Calculated properties

* Mn-doped 3C-SiC (F-43m) with 3.12% of the Si sites substituted (1.5×10²¹ cm⁻³), non-SOC calculation, ordered array of neutral impurities, host at its undoped r2SCAN lattice constants: TASK on r²SCAN geometries (remark: not checked against measurements) shift on doping of the lowest level into which the valence band edge splits (majority spin) -0.196 eV, spectral weight of the lowest level into which the valence band edge splits (majority spin) 80 %, shift on doping of the second-lowest level into which the valence band edge splits (majority spin) 1.378 eV, spectral weight of the second-lowest level into which the valence band edge splits (majority spin) 14 %
* GaN (space group P63mc) doped with 1.2×10²¹ cm⁻³ Hg (2.78% of the Ga sublattice), non-SOC calculation, ordered array of neutral impurities, host at its undoped r2SCAN lattice constants: LAK on r²SCAN geometries (remark: not checked against measurements; its carriers are neither clearly free nor bound; the valence band edge is ill-defined) shift on doping of the lowest level into which the valence band edge splits (minority spin) -0.142 eV, spectral weight of the lowest level into which the valence band edge splits (minority spin) 64 %, shift on doping of the second-lowest level into which the valence band edge splits (minority spin) 0.484 eV, spectral weight of the second-lowest level into which the valence band edge splits (minority spin) 31 %
* InGaZnO4 (R3m) with Mn on 11.1% of the Zn sites (1.4×10²¹ cm⁻³), crystal with Ga and Zn in separate layers, periodic array of neutral dopants, at the undoped r2SCAN lattice, no spin-orbit coupling: DFT-r2SCAN (remark: not checked against measurements; the valence band edge is ill-defined) shift on doping of the lowest level into which the valence band edge splits (majority spin) -0.195 eV, spectral weight of the lowest level into which the valence band edge splits (majority spin) 62 %, shift on doping of the second-lowest level into which the valence band edge splits (majority spin) 1.252 eV, spectral weight of the second-lowest level into which the valence band edge splits (majority spin) 28 %
* Hg-doped GaN (P63mc, 1.39% of Ga sites substituted, 6.1×10²⁰ cm⁻³), non-SOC calculation, ordered array of neutral impurities, host at its undoped r2SCAN lattice constants: TASK on r²SCAN geometries (remark: not checked against measurements; its carriers are neither clearly free nor bound; the valence band edge is ill-defined) shift on doping of the lowest level into which the valence band edge splits (minority spin) -0.102 eV, spectral weight of the lowest level into which the valence band edge splits (minority spin) 53 %, shift on doping of the second-lowest level into which the valence band edge splits (minority spin) 0.244 eV, spectral weight of the second-lowest level into which the valence band edge splits (minority spin) 42 %
* Sn-doped diamond (Fd-3m) with [Sn] = 5.5×10²¹ cm⁻³ (3.12 at.% on C sites), non-SOC calculation, ordered array of neutral impurities, host at its undoped r2SCAN lattice constants: LAK on r²SCAN geometries (remark: not checked against measurements) shift on doping of the lowest level into which the valence band edge splits -1.482 eV, spectral weight of the lowest level into which the valence band edge splits 30 %, shift on doping of the second-lowest level into which the valence band edge splits 0.863 eV, spectral weight of the second-lowest level into which the valence band edge splits 60 %
* 2H-stacked MoS2 (P63/mmc) in which silicon substitutes for 2.08% of the sulfur atoms (impurity density 7.7×10²⁰ cm⁻³), ordered uncharged dopants in a bulk layered crystal, r2SCAN+rVV10-optimized lattice of the undoped material, spin-orbit effects ignored: LAK on r²SCAN+rVV10 geometries (remark: not checked against measurements; the valence band edge is ill-defined) shift on doping of the lowest level into which the valence band edge splits -0.203 eV, spectral weight of the lowest level into which the valence band edge splits 53 %, shift on doping of the second-lowest level into which the valence band edge splits 0.393 eV, spectral weight of the second-lowest level into which the valence band edge splits 44 %
* substitutionally Al-doped Zn2SnO4 (P4122) (6.25% of Zn sites, 1.5×10²¹ cm⁻³), periodic supercell, dopant charge state q = 0, site next to 6 O, undoped r2SCAN cell parameters, site point group 2, SOC not included: DFT-r2SCAN (remark: not checked against measurements) shift on doping of the lowest level into which the valence band edge splits -0.462 eV, spectral weight of the lowest level into which the valence band edge splits 12 %, shift on doping of the second-lowest level into which the valence band edge splits -0.054 eV, spectral weight of the second-lowest level into which the valence band edge splits 45 %, shift on doping of the third-lowest level into which the valence band edge splits 0.034 eV, spectral weight of the third-lowest level into which the valence band edge splits 29 %
* Pmc21 MgZnO2 doped with 2.6×10^21 cm^-3 Sn on Mg sites (12.5% substitution), ordered alloy, neutral dopants in a periodic supercell, undoped r2SCAN lattice parameters, without SOC: HSE06 on r²SCAN geometries (remark: not checked against measurements; the host is distorted throughout the cell) shift on doping of the lowest level into which the valence band edge splits -0.280 eV, spectral weight of the lowest level into which the valence band edge splits 39 %, shift on doping of the second-lowest level into which the valence band edge splits 0.114 eV, spectral weight of the second-lowest level into which the valence band edge splits 42 %